Computed values

N3Y2Zr (space group #12) by WC → density of states within about 0.4 eV of the Fermi level 0.197 states/eV per atom
Pb3Se6Sn2 (space group #5), with the lattice vectors of Sn2Ge3Se6 by hybrid DFT (HSE06) → density of states within about 0.4 eV of the Fermi level 0.159 states/eV per atom
Ge2Hf2SiTiZr3 (space group #38) by DFT (PBEsol) → density of states within about 0.4 eV of the Fermi level 0.674 states/eV per atom, shear modulus (Hill average) 82.83 GPa, Young's modulus (Hill average) 207.3 GPa, highest zone-centre vibration of the computed cell 425.6 cm⁻¹, energy of mixing from Zr3Ti3Ge2Si and Zr3Hf3Ge2Si in the P-62m structure 5.850 meV/atom, Poisson's ratio (Hill average) 0.251
In5Ni6Sn (space group #155) by DFT (PBEsol) → density of states within about 0.4 eV of the Fermi level 0.545 states/eV per atom